DFT results

VCdI4, freestanding sheet by WC -> computed width of the largest electronic gap close to E_F 0.603 eV, computed energy gap between occupied and unoccupied states 0.603 eV
Ni2GeO4 (nickel germanate) (space group Fd-3m, no. 227), selenium-for-germanium substitution, substitution level 1/8 by r2SCAN+rVV10 -> computed width of the largest electronic gap close to E_F 1.423 eV, computed energy gap between occupied and unoccupied states 1.423 eV
Y8Ni (space group P-62m, no. 189) by PET-OMat-S (machine-learned potential) -> C44 23.52 GPa, ν_H 0.277
Np2Se5(0 0 1) slab (space group P4_2/nmc, no. 137), film 5.2 angstroms in thickness by rVV10 (remark: doubtful: the k-mesh, or the interpolation on it, may be too coarse) -> magnetization M 1.05 μB/atom
PdZrWSe6, As substituting for Se (site 4 of 6) in a sheet, 1 in 18 by r2SCAN -> a-axis length 3.431 angstrom, b 19.02 angstrom, vertical height h between the lowest and highest atoms 4.093 angstrom, change in the in-plane area per atom -0.336 %
BaSr8Ca4, (100) slab, roughly 7 angstroms thick, using the ordered phase's crystallographic axes, outermost calcium atoms replaced by sodium by HISS -> computed bandgap 0.00 eV
WMo8Pt3 (space group P2/m, no. 10), neutral platinum vacancy (next to 10 Mo and 2 W), supercell size: 24 atoms, reference: pure elements by SG4 (remark: doubtful: it includes the strain energy of another functional's geometry) -> formation energy 4.57 eV
double perovskite Ca2OsInO6 by HSE06 (remark: not the ground state) -> a-axis length 5.474 angstrom, b 5.675 angstrom, c lattice constant 9.559 angstrom
K2Te3 (potassium tritelluride) (space group Pnma, no. 62), selenium-for-tellurium substitution (6-fold site), substitution level 1/24 by MS1 (remark: doubtful: it includes the strain energy of another functional's geometry) -> energy of substitution 0.03 eV
FeTa2O6 (iron(II) tantalate) (space group C2/m, no. 12), (0 1 0)-oriented surface, film 7.5 angstroms in thickness by r2SCAN -> nearest-neighbor distance averaged over all atoms 1.872 angstrom, distance between the top and bottom atomic planes of the slab 5.989 angstrom, shortest interatomic distance 1.773 angstrom
Rb2CdSnTe4 (space group I-42m), (100) surface, 8.8 Å film by HSE06 -> ionization potential 5.87 eV
MgCd4SeTe4 (space group Cm, no. 8), neutral hydrogen at an interstitial site, supercell of 30 atoms by r2SCAN (remark: doubtful: the moment doesn't fit the electron count, so bands are partly filled on this k-mesh) -> computed width of the largest electronic gap close to E_F 1.132 eV, computed energy gap between occupied and unoccupied states 0.000 eV
Ag5Se2S(1 0 0) slab (space group Imm2, no. 44), film 6.6 angstroms in thickness by HSE06 (remark: doubtful: it includes the strain energy of another functional's geometry) -> surface formation energy 0.22 J m⁻²
Zr3NbGa2C2 (space group P3m1, no. 156) by PET-OMAD-S (machine-learned potential) -> average volume per atom 15.9 Å³/atom
CoCu3In6(11-20) slab (space group P3m1, no. 156), film 4.5 angstroms in thickness by r2SCAN -> work function Φ 4.28 eV
HfRhPtIn (space group I-4m2, no. 119) by HSEsol+SOC -> average DOS within approximately ±0.2 eV of the Fermi level 0.139 states/eV per atom